Calculations on one impact of a neutral 50 eV Ar atom on a-Si3N4 with F and NH after structural rearrangement (30° off-normal incidence, trajectory 0.63 Å from N 1.0 Å beneath the top and 1.27 Å from H 0.8 Å beneath the top, 0 K substrate, at the instant the projectile feels the largest force) with PBEsol on r2SCAN geometries (remark: not checked against measurements; one trajectory, not a mean; a learned potential made the glass) yield a potential energy (relative to the slab at rest and the projectile far away) of 13.12 eV. With DFT-r2SCAN, we obtain for one impact of a neutral 50 eV Ar atom on bare monoclinic HfO2(-111) (incident at 55° from the normal, on a line that passes 1.49 Å from O 0.6 Å below the top and 0.70 Å from Hf 0.9 Å below the top, slab at 0 K, at the moment of the greatest force on the projectile) (remark: not checked against measurements; one trajectory, not a mean) a potential energy (relative to the slab at rest and the projectile far away) of 26.49 eV.